First-principles data

Mn_4 on clean InP(110) (lowest-energy flat-lying configuration) was studied in r2SCAN+rVV10 (remark: may include a change of the surface itself; an atom lies within the surface; its magnetic state differs between methods; the flat form isn't level), where its smallest Mn-Mn separation within the cluster equals 2.77 Å, its shortest adsorbate–P(surface) distance equals 2.37 Å, its qB(cluster) equals 3.26 e, its net Hirshfeld spin moment of the cluster equals 0.8 μ_B and its metal–support adhesion energy of the whole cluster, with the free cluster held in its adsorbed shape (positive if bound) equals 8.95 eV. Mn_2 on clean RuO2(110) (lowest-energy flat-lying configuration) was studied in GGA-PBEsol (remark: the slab's magnetism may be an artefact), where its smallest Mn-Mn separation within the cluster equals 3.01 Å, its shortest adsorbate–O(surface) distance equals 1.85 Å, its qB(cluster) equals 2.05 e, its net Hirshfeld spin moment of the cluster equals 0.0 μ_B and its metal–support adhesion energy of the whole cluster, with the free cluster held in its adsorbed shape (positive if bound) equals 7.41 eV.